We ran GLLB-SC on WMoO6 in Amm2 (at 3 GPa) (remark: doubtful) and found that its hole mass (harmonic mean over directions) is 1.709 m_e.
We ran DFT-PBEsol on Sc4Al3N7 in R3m (remark: doubtful: the gap is so narrow that the bands may be inverted) and found that its hole mass (harmonic mean over directions) is 0.438 m_e.
When Sn2Ge2Se3Te in Pm is calculated with rev-vdW-DF2, the hole mass (harmonic mean over directions) is 0.242 m_e, the shear modulus (Hill average) is 15.74 GPa, the Young's modulus (Hill average) is 39.37 GPa and the Poisson's ratio (Hill average) is 0.251.
When a sheet of In2ClBr (+3% biaxial strain in its plane) is calculated with DFT-r2SCAN, the hole mass (harmonic mean over directions) is 0.601 m_e, the energy relative to the unstrained cell is 4.486 meV/atom and the mean in-plane stress, positive in tension is 0.515 N/m.
We ran DFT-r2SCAN on Sn2BiTaO6 in Amm2 (remark: doubtful) and found that its hole mass (harmonic mean over directions) is 0.768 m_e.
When YSc3InN5 in Cmmm is calculated with revPBE (remark: doubtful), the hole mass (harmonic mean over directions) is 0.351 m_e.
We ran PBE+rVV10L on CdZrO2Br2 in P4mm (remark: doubtful) and found that its hole mass (harmonic mean over directions) is 1.555 m_e.
We ran DFT-PBEsol on LaBiAl2O6 in Fm-3m (remark: doubtful) and found that its hole mass (harmonic mean over directions) is 1.252 m_e.
We ran DFT-PBEsol on 3C-SiC in F-43m (+1.2% [001]/[110] shear strain) and found that its hole mass (harmonic mean over directions) is 0.515 m_e, its energy relative to the unstrained cell is 1.133 meV/atom and its shear stress is 2.926 GPa. Measurements on unstrained SiC (3C, F-43m) find a hole mass of 0.45 m_e.
When LuTaO4 in P21/c is calculated with DFT-PBE (remark: doubtful), the hole mass (harmonic mean over directions) is 2.817 m_e.
When Al3PAsSb in Imm2 is calculated with DFT-PBE, the hole mass (harmonic mean over directions) is 0.235 m_e, the shear modulus (Hill average) is 37.11 GPa, the Young's modulus (Hill average) is 93.41 GPa, the Poisson's ratio (Hill average) is 0.258 and the Vickers hardness (empirical estimate) is 5.604 GPa.
When LiLaV2O7 in I-4m2 (+1% strain applied along the [110] axis) is calculated with PBEsol+U (remark: doubtful), the hole mass (harmonic mean over directions) is 1.353 m_e.
We ran DFT-PBEsol on LuBiAl2O6 in R3 and found that its hole mass (harmonic mean over directions) is 1.562 m_e.
When Ge2ZrO6 in Immm is calculated with DFT-PBEsol, the hole mass (harmonic mean over directions) is 1.614 m_e.
When Al2Ge2O5 in P-3m1 (in the unit cell of Sc2Ge2O5) is calculated with rev-vdW-DF2, the hole mass (harmonic mean over directions) is 1.075 m_e.
When NiZnTi2O6 in R3 (-2% strain applied along the [1-100] axis) is calculated with WC (remark: doubtful), the hole mass (harmonic mean over directions) is 4.629 m_e.